DFT results

the second intermediate in the aqueous cleavage of the Si-N bond of Si(NHSiH3)2(OH)-NHSiH3 (a cluster model of silicon nitride) by HF with HCl (3 further explicit waters, etchant at 1 mol/L, its parts already together, associative path; at this point: adduct) was studied in B3LYP-D4/C-PCM, where its Si-N bond distance (bond to the leaving group) equals 1.856 Å, its d(Si–F) of the new bond equals 1.717 Å and its angle between the newly formed bond and the leaving-group bond equals 89 °. Within B3LYP-D4/C-PCM, the first transition structure in the reaction where the HF2⁻ anion cleaves the Si–N bond of Si(NH2)F2–NHSiH3 (a molecular model of silicon nitride) in water (3 further explicit waters, etchant at 1 mol/L, associative path; at this point: Si-F forms and H transfer) is found to have a Si-N bond distance (bond to the leaving group) of 1.694 Å, an imaginary frequency magnitude of 123 cm-1, a d(Si–F) of the forming bond of 2.401 Å and an attack angle relative to the bond to the leaving group of 81 °. the second transition state in the aqueous cleavage of the Si-N bond of Si(NH2)2(OH)-NH2 (a cluster model of silicon nitride) by HF with H3O⁺ (3 further explicit waters, etchant at 1 mol/L, its parts already together, associative path; at this point: Si-N breaks) was studied in B3LYP-D4/C-PCM, where its Si-N bond distance (bond to the leaving group) equals 2.928 Å and its imaginary frequency magnitude equals 125 cm-1. Within B3LYP-D4/C-PCM, the fourth intermediate in the aqueous cleavage of the Si-N bond of SiF3-NHSiH3 (a cluster model of silicon nitride) by acetic acid (3 further explicit waters, etchant at 1 mol/L, associative path; at this point: adduct) is found to have a Si-N bond distance (bond to the leaving group) of 1.954 Å. Within B3LYP-D4/C-PCM, the second intermediate in the aqueous cleavage of the Si-N bond of Si(OSiH3)2(NH2)-NHSiH3 (a cluster model of silicon oxynitride) by water (3 further explicit waters, in pure water, associative path; at this point: adduct) is found to have a Si-N bond distance (bond to the leaving group) of 2.074 Å. Within B3LYP-D4/C-PCM, the second transition state in the aqueous cleavage of the Si-N bond of Si(NH2)2F-NHSiH3 (a cluster model of silicon nitride) by acid hydrolysis with H3O⁺ (no further explicit waters, etchant at 1 mol/L, associative path; at this point: H transfer) is found to have a Si-N bond distance (bond to the leaving group) of 1.899 Å and an imaginary frequency magnitude of 1605 cm-1. the second transition state in the aqueous cleavage of the Si-N bond of Si(OH)3-NH2 (a cluster model of silicon nitride) by acetic acid (3 further explicit waters, etchant at 1 mol/L, associative path; at this point: Si-N breaks) was studied in B3LYP-D4/C-PCM, where its Si-N bond distance (bond to the leaving group) equals 2.590 Å and its imaginary frequency magnitude equals 89 cm-1. the fourth intermediate in the aqueous cleavage of the Si-N bond of Si(NH2)2(OH)-NHSiH3 (a cluster model of silicon nitride) by water (3 further explicit waters, in pure water, associative path; at this point: adduct) was studied in B3LYP-D4/C-PCM, where its Si-N bond distance (bond to the leaving group) equals 2.057 Å. Within B3LYP-D4/C-PCM, the first transition state of the Si-N bond-breaking wet-etch reaction between aqueous H3PO4 and SiF3-N(SiH3)2 (SiN_x cluster model) (3 further explicit waters, etchant at 1 mol/L, associative path; at this point: Si-O forms) is found to have a Si-N bond distance (bond to the leaving group) of 1.688 Å, an imaginary frequency magnitude of 55 cm-1, a d(Si–O) of the forming bond of 2.447 Å and an attack angle relative to the bond to the leaving group of 80 °. Within ωB97X-D3(BJ), the gas-phase reaction Si(CH3)2(N(CH3)2)2 + Si(CH3)(OSiH3)3 → Si(CH3)3(N(CH3)2) + Si(OSiH3)3(N(CH3)2) (second reactant: a molecular model of a methyl; surface modeled: a low-k organosilicate) is found to have a r(Si–N) of the reacting bond in the first reactant of 1.73 Å, a Si-N Mayer BO (reacting bond, reactant 1) of 1.09, a q_Hirshfeld(Si) in the first reactant of 0.43 e, a d(Si–C) of the reacting bond in the second reactant of 1.84 Å, a BO_Mayer(Si–C) of the reacting bond in reactant 2 of 1.22 and a Hirshfeld charge of the reacting Si atom in the second reactant of 0.57 e. Within B3LYP-D4/C-PCM, the first transition structure in the reaction where the H2PO4⁻ anion cleaves the Si–N bond of Si(NH2)3–NH2 (a molecular model of silicon nitride) in water (3 further explicit waters, etchant at 1 mol/L, associative path; at this point: Si-O forms) is found to have a Si-N bond distance (bond to the leaving group) of 1.703 Å, an imaginary frequency magnitude of 119 cm-1, a d(Si–O) of the forming bond of 2.267 Å and an attack angle relative to the bond to the leaving group of 80 °. Within B3LYP-D4/C-PCM, the first intermediate in the aqueous cleavage of the Si-N bond of Si(OSiH3)3-NHSiH3 (a cluster model of silicon oxynitride) by HF (3 further explicit waters, etchant at 1 mol/L, associative path; at this point: adduct) is found to have a Si-N bond distance (bond to the leaving group) of 1.745 Å, a d(Si–F) of the new bond of 1.768 Å and an angle between the newly formed bond and the leaving-group bond of 88 °. the transition state of the gas-phase reaction Hf(N(CH3)2)3Cp + cyclo[CH2SiH2CH2SiH2] → Hf(CH2SiH2CH2SiH2N(CH3)2)(N(CH3)2)2Cp (singlet path; second reactant: a molecular model of a carbosilane ring of two Si; surface modeled: a low-k organosilicate) was studied in ωB97X-D3(BJ) (remark: another of the model's groups binds in the highest saddle, which may lie too low), where its bond-forming Si···N distance equals 1.90 Å and its Mayer bond order (MBO) of the Si–N bond being formed equals 0.74. Within B3LYP-D4/C-PCM, the second intermediate in the aqueous cleavage of the Si-N bond of SiF3-NHSiH3 (a cluster model of silicon nitride) by two HF (3 further explicit waters, etchant at 1 mol/L, its parts already together, associative path; at this point: adduct) is found to have a Si-N bond distance (bond to the leaving group) of 1.908 Å. Within B3LYP-D4/C-PCM, the silicon nitride cluster model Si(NH2)2F-NH2 at the first transition state of its H3PO4-facilitated Si–N hydrolysis in water (3 further explicit waters, etchant at 1 mol/L, associative path; at this point: Si-O forms) is found to have a Si-N bond distance (bond to the leaving group) of 1.821 Å, an imaginary frequency magnitude of 74 cm-1, a d(Si–O) of the forming bond of 2.935 Å and an attack angle relative to the bond to the leaving group of 71 °. Within B3LYP-D4/C-PCM, the 3rd TS of Si-N scission in SiCN wet etching (etchant HF, water solvent, cluster model Si(CH3)2(NH2)-NHSiH3) (3 further explicit waters, etchant at 1 mol/L, associative path; at this point: Si-N breaks and H transfer) is found to have a Si-N bond distance (bond to the leaving group) of 2.200 Å and an imaginary frequency magnitude of 933 cm-1.